Calculated properties

indium zinc oxide (amorphous, 1 In per 3 Zn), O atom (bonded to 2 In and 2 Zn; 3.12 Å from the defect) at interstitial H (charge +1; as a hydroxyl; nearest metals Zn at 2.2 Å, Zn at 2.5 Å, In at 2.7 Å, In at 2.8 Å and Zn at 2.8 Å); LAK on r2SCAN geometries (remark: such values missed their lab check; a learned potential made the glass); quadrupole coupling C_Q of ¹⁷O: 1.46 MHz
amorphous In-Ga-Zn-O (In:Ga:Zn = 5:1:3), O atom (of a hydroxyl; neighbours In at 2.21 Å (which has 6 O), In at 2.24 Å (5 O), In at 2.37 Å (6 O); H at 0.992 Å; 0.99 Å from the defect) at interstitial H (charge +1; as a hydroxyl; nearest metals Ga at 2.5 Å, In at 2.6 Å, In at 2.6 Å, In at 2.9 Å and In at 3.1 Å); r2SCAN (remark: such values missed their lab check; a learned potential made the glass); quadrupole coupling C_Q of ¹⁷O: -4.90 MHz; field-gradient asymmetry η: 0.50
gallium zinc oxide (amorphous, 1 Ga per 1 Zn), O atom (bonded to 1 Ga and 3 Zn; 3.88 Å from the defect) at interstitial H (charge -1; as a hydroxyl; nearest metals Zn at 2.6 Å, Ga at 2.6 Å, Zn at 2.7 Å, Zn at 2.8 Å and Ga at 2.9 Å); LAK on r2SCAN geometries (remark: such values missed their lab check; a learned potential made the glass; metals trap two of the electrons); quadrupole coupling C_Q of ¹⁷O: 2.02 MHz
amorphous In-Ga-Zn-O (In:Ga:Zn = 2:1:1), O atom (bonded to 3 In and 1 Ga; 2.56 Å from the defect) at interstitial H (charge +1; as a hydroxyl; nearest metals In at 2.5 Å, In at 2.5 Å, Ga at 2.5 Å, Ga at 2.5 Å and In at 2.9 Å); LAK on r2SCAN geometries (remark: such values missed their lab check; a learned potential made the glass); quadrupole coupling C_Q of ¹⁷O: 1.81 MHz
amorphous In-Ga-Zn-O (In:Ga:Zn = 1:4:1), O atom (bonded to 3 Ga; 3.25 Å from the defect) at an O vacancy with one H 2.0 Å away (charge -1; as H on metal; the missing O was bonded to 1 In and 2 Ga; the metals nearest to the vacant site are Ga at 1.5 Å, In at 1.6 Å, Ga at 2.3 Å, Ga at 3.3 Å and Zn at 3.6 Å); HSE06 on r2SCAN geometries (remark: such values missed their lab check; a learned potential made the glass; metals trap two of the electrons, and in HSE06 such forms are almost never as stable as charge +1); quadrupole coupling C_Q of ¹⁷O: 4.42 MHz
amorphous In-Ga-Zn-O (In:Ga:Zn = 3:2:1), O atom (of a hydroxyl; neighbours Ga at 1.88 Å (which has 4 O), Zn at 2.07 Å (5 O); H at 0.969 Å; 0.97 Å from the defect) at interstitial H (charge +1; as a hydroxyl; nearest metals Ga at 2.4 Å, Zn at 2.5 Å, Ga at 2.8 Å, Zn at 2.9 Å and Ga at 3.1 Å); r2SCAN (remark: such values missed their lab check; a learned potential made the glass; the sign means little, as η is near 1); quadrupole coupling C_Q of ¹⁷O: -6.53 MHz; field-gradient asymmetry η: 0.92
gallium zinc oxide (amorphous, 5 Ga per 1 Zn), O atom (bonded to 2 Ga and 1 Zn; 3.68 Å from the defect) at interstitial H (charge -1; as a hydroxyl; nearest metals Zn at 2.5 Å, Ga at 2.5 Å, Ga at 2.5 Å, Ga at 2.6 Å and Ga at 2.8 Å); LAK on r2SCAN geometries (remark: such values missed their lab check; a learned potential made the glass; metals trap two of the electrons; includes a lasting rearrangement of the glass); quadrupole coupling C_Q of ¹⁷O: 6.01 MHz
amorphous In-Ga-Zn-O (In:Ga:Zn = 10:1:1), O atom (bonded to 4 In at 2.09 to 2.28 Å), quenched sample no. 7, free of defects; LAK on r2SCAN geometries (remark: such values missed their lab check; a learned potential made the glass); quadrupole coupling C_Q of ¹⁷O: 2.19 MHz
amorphous Ga-Zn oxide (Ga:Zn = 1:2), O atom (bonded to 2 Ga and 1 Zn; 2.80 Å from the defect) at interstitial H (charge -1; as H on metal; nearest metals Ga at 1.6 Å, Zn at 2.9 Å, Zn at 3.1 Å, Ga at 3.2 Å and Zn at 3.4 Å); LAK on r2SCAN geometries (remark: such values missed their lab check; a learned potential made the glass; usually not the lowest form at this charge); quadrupole coupling C_Q of ¹⁷O: 4.44 MHz
indium zinc oxide (amorphous, 5 In per 1 Zn), O atom (bonded to 3 In at 2.06 to 2.15 Å), quenched sample no. 7, free of defects; LAK on r2SCAN geometries (remark: such values missed their lab check; a learned potential made the glass); quadrupole coupling C_Q of ¹⁷O: 4.94 MHz
amorphous In-Ga-Zn-O (In:Ga:Zn = 2:1:3), O atom (bonded to 2 In and 2 Zn; 2.78 Å from the defect) at an O vacancy holding two H (charge 0; as two H on metals; the missing O was bonded to 4 In; nearest metals In at 2.2 Å, In at 2.3 Å, In at 2.4 Å, In at 2.8 Å and Zn at 3.0 Å); r2SCAN (remark: such values missed their lab check; a learned potential made the glass); quadrupole coupling C_Q of ¹⁷O: -2.75 MHz; field-gradient asymmetry η: 0.17
indium zinc oxide (amorphous, 2 In per 1 Zn), O atom (bonded to 3 In and 1 Zn; 3.38 Å from the defect) at an O vacancy (charge +2; the missing O was bonded to 4 In and 1 Zn; nearest metals In at 2.3 Å, In at 2.3 Å, Zn at 2.4 Å, In at 2.4 Å and In at 2.5 Å); r2SCAN (remark: such values missed their lab check; a learned potential made the glass); quadrupole coupling C_Q of ¹⁷O: 2.54 MHz; field-gradient asymmetry η: 0.58
amorphous In-Ga-Zn-O (In:Ga:Zn = 2:3:1), O atom (bonded to 1 Ga and 2 Zn; 3.54 Å from the defect) at an O vacancy holding one H (charge +1; as H on metal; the missing O was bonded to 2 In and 1 Ga; nearest metals Ga at 1.9 Å, In at 1.9 Å, In at 2.5 Å, Ga at 2.9 Å and Zn at 3.0 Å); r2SCAN (remark: such values missed their lab check; a learned potential made the glass); quadrupole coupling C_Q of ¹⁷O: 4.82 MHz; field-gradient asymmetry η: 0.64
glassy Ga2O3, O atom (bonded to 3 Ga; 3.03 Å from the defect) at interstitial H (charge -1; as H on metal; nearest metals Ga at 1.6 Å, Ga at 1.8 Å, Ga at 3.3 Å, Ga at 3.3 Å and Ga at 3.4 Å); LAK on r2SCAN geometries (remark: such values missed their lab check; a learned potential made the glass; usually not the lowest form at this charge); quadrupole coupling C_Q of ¹⁷O: 4.36 MHz
indium gallium oxide (amorphous, 1 In per 1 Ga), O atom (bonded to 3 Ga at 1.85 to 1.89 Å), quenched sample no. 8, free of defects; r2SCAN with semicore states (remark: such values missed their lab check; a learned potential made the glass); quadrupole coupling C_Q of ¹⁷O: 4.51 MHz
gallium zinc oxide (amorphous, 2 Ga per 1 Zn), O atom (bonded to 3 Ga; 3.24 Å from the defect) at an O vacancy holding one H (charge -1; as H on metal; the missing O was bonded to 2 Ga and 2 Zn; nearest metals Ga at 1.6 Å, Ga at 2.1 Å, Zn at 2.4 Å, Zn at 3.3 Å and Zn at 3.4 Å); LAK on r2SCAN geometries (remark: such values missed their lab check; a learned potential made the glass; metals trap two of the electrons; includes a lasting rearrangement of the glass); quadrupole coupling C_Q of ¹⁷O: 5.98 MHz